Simulation summary

1. amorphous InGaZnO_x (In/Ga/Zn molar ratio 1/4/1), O atom (bonded to 2 In and 1 Ga; 2.70 Å from the defect) at an O vacancy holding two H (charge 0; as two H on metals; the missing O was bonded to 3 Ga; nearest metals Ga at 2.1 Å, Ga at 2.3 Å, Ga at 2.9 Å, Zn at 3.0 Å and Ga at 3.2 Å): LAK on r2SCAN geometries (remark: such values missed their lab check; a learned potential made the glass; includes a lasting rearrangement of the glass) quadrupole coupling C_Q of ¹⁷O 4.94 MHz
2. amorphous InGaZnO_x (In/Ga/Zn molar ratio 3/1/1), O atom (bonded to 4 In; 2.93 Å from the defect) at an O vacancy holding one H (charge +1; as H on metal; the missing O was bonded to 2 In, 1 Ga and 1 Zn; nearest metals Ga at 1.8 Å, Zn at 2.3 Å, In at 2.6 Å, In at 2.9 Å and In at 3.1 Å): HSE06 on r2SCAN geometries (remark: such values missed their lab check; a learned potential made the glass) quadrupole coupling C_Q of ¹⁷O 1.95 MHz
3. amorphous InGaZnO_x (In/Ga/Zn molar ratio 1/1/2), O atom (bonded to 1 In, 2 Ga and 1 Zn; to 2 Ga and 1 Zn without the defect; 2.40 Å from the defect) at interstitial H (charge -1; as H on metal; nearest metals Ga at 1.7 Å, Zn at 1.8 Å, Zn at 2.3 Å, Ga at 2.4 Å and Ga at 3.5 Å): LAK on r2SCAN geometries (remark: such values missed their lab check; a learned potential made the glass; usually not the lowest form at this charge) quadrupole coupling C_Q of ¹⁷O 1.75 MHz
4. amorphous InGaZnO_x (In/Ga/Zn molar ratio 10/1/1), O atom (bonded to 3 In; 2.54 Å from the defect) at interstitial H (charge -1; as a hydroxyl; nearest metals In at 2.7 Å, In at 2.8 Å, In at 2.8 Å, In at 3.0 Å and In at 3.0 Å): r²SCAN (remark: such values missed their lab check; a learned potential made the glass; metals trap two of the electrons, and in HSE06 such forms are almost never as stable as charge +1; includes a lasting rearrangement of the glass) quadrupole coupling C_Q of ¹⁷O 5.11 MHz, field-gradient asymmetry η 0.83
5. a-In-Ga-O (cation ratio In:Ga = 2:1), O atom (bonded to 2 In and 1 Ga; 2.77 Å from the defect) at interstitial H (charge -1; as H on metal; nearest metals In at 1.8 Å, In at 2.0 Å, In at 3.0 Å, In at 3.4 Å and Ga at 3.5 Å): r²SCAN (remark: such values missed their lab check; a learned potential made the glass; usually not the lowest form at this charge; includes a lasting rearrangement of the glass) quadrupole coupling C_Q of ¹⁷O 4.58 MHz, field-gradient asymmetry η 0.42
6. a-In-Ga-O (cation ratio In:Ga = 1:1), O atom (bonded to 3 In and 1 Ga; 3.46 Å from the defect) at interstitial H (charge +1; as a hydroxyl; nearest metals Ga at 2.4 Å, Ga at 2.5 Å, In at 2.6 Å, In at 2.6 Å and In at 2.7 Å): r²SCAN (remark: such values missed their lab check; a learned potential made the glass) quadrupole coupling C_Q of ¹⁷O 3.13 MHz, field-gradient asymmetry η 0.38
7. a-In-Ga-O (cation ratio In:Ga = 3:1), O atom (bonded to 4 In at 2.15 to 2.22 Å), quenched, defect-free, sample ID 5: r²SCAN (remark: such values missed their lab check; a learned potential made the glass) quadrupole coupling C_Q of ¹⁷O -1.84 MHz, field-gradient asymmetry η 0.40
8. a-Ga-Zn-O (cation ratio Ga:Zn = 1:2), O atom (bonded to 2 Ga and 2 Zn; 3.27 Å from the defect) at an O vacancy (charge 0; the missing O was bonded to 2 Ga and 1 Zn; nearest metals Zn at 1.5 Å, Ga at 1.9 Å, Ga at 2.4 Å, Zn at 3.2 Å and Zn at 3.4 Å): HSE06 on r2SCAN geometries (remark: such values missed their lab check; a learned potential made the glass) quadrupole coupling C_Q of ¹⁷O 3.17 MHz